First-principles data

With LDA, we obtain for Ta₂Mo₂Se₇Te [No. 6] a density of states within about 0.4 eV of the Fermi level of 0.378 states/eV per atom.
With PW91, we obtain for TiMoN [No. 14] a density of states within about 0.4 eV of the Fermi level of 0.664 states/eV per atom.
With vdW-DF-C09, we obtain for CuInI4 [R-3m] (+3% biaxial strain in the (0001) plane) (remark: doubtful) a density of states within about 0.4 eV of the Fermi level of 0.815 states/eV per atom.
Calculations on Ti₄Co₇Ge₆ [No. 229] (strained +6.75% in shear between [110] and [001]) with PBEsol yield a density of states within about 0.4 eV of the Fermi level of 0.647 states/eV per atom, an energy relative to the unstrained cell of 21.84 meV/atom and a shear stress of 8.091 GPa.
With r²SCAN+rVV10, we obtain for HfZr₂NbSe₈ [No. 160] (at 4 GPa) a density of states within about 0.4 eV of the Fermi level of 0.374 states/eV per atom.
Calculations on Pd₄Au₃Ag₂In₃ [No. 164] with SCAN yield a density of states within about 0.4 eV of the Fermi level of 0.326 states/eV per atom.
With PBE, we obtain for MnPtGe [P63/mmc] (spins alternating (10-10) planes) a density of states within about 0.4 eV of the Fermi level of 0.564 states/eV per atom, a largest spin moment on one atom of 3.537 μB and an energy relative to the ferromagnetic start of 13.73 meV per Mn atom.
With PBEsol, we obtain for NbZr₃O₈ [No. 115] (at 4.5 GPa) (remark: doubtful) a density of states within about 0.4 eV of the Fermi level of 0.254 states/eV per atom.